Ga4Cr [C2/m, No. 12] (-1% biaxial strain in the (001) plane) was studied in GGA-PBE, where its lattice parameter along the a axis equals 8.978 Å, its lattice constant b equals 3.778 Å, its cell parameter along the c axis equals 6.197 Å, its ρ equals 6.899 g/cm^3, its nearest-neighbor distance averaged over all atoms equals 2.694 Å and its smallest first-neighbour distance of chromium equals 2.755 Å.
Within GGA-PBEsol, Ga3P2As [P3m1, No. 156] is found to have a lattice parameter along the a axis of 3.896 Å, a cell parameter along the c axis of 9.546 Å, a ρ of 4.580 g/cm^3, a nearest-neighbor distance averaged over all atoms of 2.367 Å, a smallest first-neighbour distance of gallium of 2.351 Å and a d_max from Ga to its first coordination shell of 2.446 Å.
Within PBE+U, W2MnAgO8 [C2/c, No. 15] is found to have a lattice parameter along the a axis of 9.816 Å, a lattice constant b of 11.96 Å, a cell parameter along the c axis of 5.119 Å and a conventional-cell β of 92.60 degrees.
Within GGA-PBE, Ni2CoHf2Si4 [Imm2, No. 44] (at 5 GPa) is found to have a lattice parameter along the a axis of 3.859 Å, a lattice constant b of 6.457 Å, a cell parameter along the c axis of 10.82 Å, a ρ of 7.952 g/cm^3, a nearest-neighbor distance averaged over all atoms of 2.388 Å and a smallest first-neighbour distance of cobalt of 2.296 Å.
Within GGA-PBE, HgSiO3 [C2/m] is found to have a lattice parameter along the a axis of 14.88 Å, a lattice constant b of 2.840 Å, a cell parameter along the c axis of 5.949 Å, a ρ of 7.516 g/cm^3, a nearest-neighbor distance averaged over all atoms of 1.848 Å and a conventional-cell β of 103.5 degrees.
Ti2Sn [P63/mmc] (-1% biaxial strain in the (0001) plane) was studied in GGA-PBEsol, where its lattice parameter along the a axis equals 4.644 Å, its cell parameter along the c axis equals 5.586 Å, its ρ equals 6.825 g/cm^3, its nearest-neighbor distance averaged over all atoms equals 2.719 Å, its smallest first-neighbour distance of titanium equals 2.681 Å and its d_max from Ti to its first coordination shell equals 3.023 Å. When unstrained Ti2Sn (hP6, P63/mmc) is measured, a = 4.65 Å.
CuZr [Cm] (+2% biaxial strain in the (010) plane) was studied in GGA-PBEsol, where its lattice parameter along the a axis equals 6.527 Å, its lattice constant b equals 7.990 Å, its ρ equals 7.466 g/cm^3, its nearest-neighbor distance averaged over all atoms equals 2.610 Å and its strain along the (010) plane normal equals -2.076 %. Measurements on unstrained CuZr (amorphous) find a density of 7.404 g/cm³.
A sheet of CuCl2 (-1.5% uniaxial strain in its plane, at right angles to a shortest lattice vector) was studied in GGA-PBE (remark: doubtful), where its lattice parameter along the a axis equals 3.285 Å.